First-principles data

tetragonal AlGaCu [P4/nmm] by PET-MAD-S 1.6 (machine-learned potential) -> shear modulus (Hill average) 52.14 GPa, Young's modulus (Hill average) 132.1 GPa, elastic constant C11 172.1 GPa, elastic constant C12 41.83 GPa, elastic constant C13 69.31 GPa, elastic constant C33 143.8 GPa